DFT results

BeNiO3 (space group R-3) | r²SCAN+rVV10 | net moment: 0.0 μB/atom